Calculated properties

Rb$_2$NaZnF$_6$ (rubidium sodium zinc fluoride) (Fm-3m); hybrid DFT (HSE06); volume: 15.5 Å³/atom
Si$_3$C (Imm2); Tersoff (force field); volume: 14.5 Å³/atom